Simulation summary

## Mg2V2O7 (#15), neutral vanadium monovacancy, cell size N_atoms = 44
DFT-PBEsol results
remark: doubtful: the cell isn't fully relaxed
net μ_spin per cell: 1 Bohr magnetons
maximum local spin moment: 0.317 Bohr magnetons

## In4Ga4Se7Te (P1), neutral Te-on-In antisite (site 4 of 4), 32-atom cell
DFT (LDA) results
net μ_spin per cell: 1 Bohr magnetons
maximum local spin moment: 0.416 Bohr magnetons